Simulation summary

r2SCAN on HSE06 geometries run on wurtzite GaN, Co_{i}, charge +2, spin 3/2, about C3v symmetry, nucleus: Ga with 4 N at 1.93 to 2.00 Å, 4.04 Å from the atom with the most spin, mean of 3 alike (remark: the isotropic part lacks core polarization; in a test radical the isotropic part was over 25% off the all-electron value) finished: gallium-69 contact hyperfine constant = 6.49 MHz, anisotropic part (A∥ − a_iso)/2 of the ⁶⁹Ga hyperfine interaction = 1.07 MHz
PBEsol on HSE06 geometries run on β-Ga2O3 [C2/m], Na on Ga's site, charge -1, spin 1/2, on the Ga site with 6 O at a mean 2.00 Å, about C1 symmetry, nucleus: Ga with 4 O at 1.81 to 1.90 Å, 1.9 Å from the atom with the most spin (remark: the isotropic part lacks core polarization) finished: gallium-69 contact hyperfine constant = -63.9 MHz, anisotropic part (A∥ − a_iso)/2 of the ⁶⁹Ga hyperfine interaction = -1.68 MHz